Computed values

- (1 1 0)-oriented Sc3Ru2Al surface (#123), slab thickness = 9.1 Å: DFT-PBEsol (remark: doubtful) N(E) within ~0.2 eV of EF 0.749 states/eV per atom
- TaNbAgF12 (#1): rev-vdW-DF2 V/N 14.6 Å3/atom
- InB4Sb5 (#8), neutral In on the Sb site (next to 3 B), 30-atom supercell: HISS N(E) within ~0.4 eV of EF 0.107 states/eV per atom
- (0 1 0)-oriented Sr3SSe2 surface (#71), slab thickness = 12.3 Å: hybrid DFT (HSE06) VBM depth below vacuum 5.07 eV
- (10-10)-oriented Ti2ZnN MAX phase surface, slab thickness = 12.9 Å: DFT (r2SCAN) γ_surf 2.36 J/m^2
- HfZrMoZn (F-43m), (110) surface, 4.7 Å film: v2-sregTM WF 4.17 eV
- (11-20)-oriented BaAlSnH surface (#156), slab thickness = 11.4 Å: PET-OMat-S (machine-learned potential) γ_surf 0.67 J/m^2
- Rb2KRhF6 (Fm-3m), (110) surface, 9.4 Å film: hybrid DFT (HSE06) VBM depth below vacuum 6.10 eV
- (1 0 0)-oriented LaIr2Ga2 surface (#129), slab thickness = 8.5 Å: MS-PBEl WF 3.84 eV
- MgAg2TeSe4 (Imma), neutral Mg vacancy, 32-atom cell: DFT-PBEsol N(E) within ~0.4 eV of EF 0.389 states/eV per atom
- CuNi2Au3Ag3In6 (#146): PET-OMat-S (machine-learned potential) transverse sound velocity vt of the polycrystalline aggregate 1.322 km s⁻¹, elastic-constant Debye temperature TD 164.7 K
- (1 0 0)-oriented ZrRhAu surface (#107), slab thickness = 8.5 Å: hybrid DFT (HSE06) (remark: doubtful: it includes the strain energy of another functional's geometry) γ_surf 2.01 J/m^2
- Ir2Ni (Pnma), neutral Ir vacancy (site 1 of 2), 24-atom cell, Ir-rich: MACE-MPA-0 (machine-learned potential) energy of formation 1.73 eV
- (10-10)-oriented Mg2RhAl3 surface (#194), slab thickness = 4.5 Å: DFT-PBEsol γ_surf 1.12 J/m^2
- Ti2NbPd8 (#12): r2SCAN+rVV10 (remark: doubtful: it includes the strain energy of another functional's geometry) heat of formation -0.54 eV per atom
- BaAu2O2 (#141), neutral native Ba interstitial, 30-atom supercell: hybrid DFT (HSE06) computed largest spacing between adjacent energy levels near the Fermi level 1.496 eV, computed HOMO-LUMO gap 1.496 eV